Simulation summary

formula & symmetry & method & remark & formation energy per atom [eV per atom] \\
\hline
Pb2MgZn3S6 & Pm & PET-OMat-S (machine-learned potential) & - & -0.76 \\
CsVI$_6$ (cesium vanadium iodide) & #216 & DFT-r2SCAN & - & -0.86 \\
CsAsH & #12 & DFT-HSE06 & - & -0.35 \\
MoAu$_3$Ni intermetallic & #15 & DFT-PBEsol & - & 0.20 \\
FeMnS$_3$ (iron manganese sulfide) & #11 & DFT-r2SCAN & doubtful: it includes the strain energy of another functional's geometry & -0.54 \\
C$_6$H$_8$F$_4$Hg$_2$N$_2$ & #2 & rVV10 & - & -0.51 \\
CrIr2Te4 & C2/m & BLYP & doubtful: it includes the strain energy of another functional's geometry & 0.10 \\
HfZrSe$_4$ (hafnium zirconium selenide) & #10 & SCAN & doubtful: it includes the strain energy of another functional's geometry & -1.50 \\
FrRbMnF$_5$ (francium rubidium manganese fluoride) & #47 & DFT-r2SCAN & - & -3.02 \\
InGa$_3$Al$_4$As$_8$ (indium gallium aluminum arsenide) & #160 & DFT-HSE06 & - & -0.53 \\
HgAg$_2$SiSeTe$_3$ & #1 & DFT-r2SCAN & - & -0.12 \\
NiFe6Ge6 & Immm & MACE-MPA-0 (machine-learned potential) & - & -0.04 \\